Computed values

BEEF-vdW predicts that a neutral Zr vacancy (14-fold site) in Zr6FeBi2 in P31m (27-atom cell, from the pure elements) (remark: doubtful: it includes the strain energy of another functional's geometry) has a formation enthalpy of 2.69 eV.

DFT (PBEsol) gives the O_i^{×} defect in V5P3N in P63/mcm (36-site supercell, all Δμ = 0 relative to the elemental phases) a formation enthalpy of 2.27 eV.

DFT-LDA predicts that the Vac_S^{×} defect in a sheet of SiS (silicon monosulfide) (Si-rich limit, 48-atom supercell) (remark: doubtful: it includes the strain energy of another functional's geometry) has a formation enthalpy of 1.33 eV.

r2SCAN meta-GGA predicts that the Vac_Ta^{×} defect (site 2 of 2) in ZrTa3C4 in R-3m (32-site supercell, all Δμ = 0 relative to the elemental phases) has a formation enthalpy of 4.19 eV.